{"compound": "In2NpBr6", "space_group": "P21/c", "method": "r2SCAN+rVV10", "formation energy [eV/atom]": -1.26}